Computed values

compound & space group & system & functional & remark & result \\
\hline
ordered Ta$_{0.5}$Nb$_{0.5}$C & I4$_1$/amd, no. 141 & - & PBEsol+DMFT & - & highest long-lived on-site d-electron moment in the paramagnetic (PM) phase 0.076 μB; maximum instantaneous local moment of a d shell 1.654 μB; effective mass enhancement 1.035 \\
WSTe & R3m, no. 160 & +1% (0001) biaxial strain & r2SCAN+D3(BJ) & without LO-TO splitting & highest-frequency Γ mode without LO–TO splitting 401 1/cm \\
Rb2NaTeH & P4/mmm & - & PBEsol & - & lowest q = 0 optical phonon frequency ν$_{opt}$ (minus sign if imaginary) -48.63 1/cm; mean electronic dielectric constant ε$_∞$ 4.376; mean long-wavelength refractive index 2.092 \\
HfGaSi & Imma, no. 74 & - & PBEsol & - & lowest q = 0 optical phonon frequency ν$_{opt}$ (minus sign if imaginary) 33.17 1/cm \\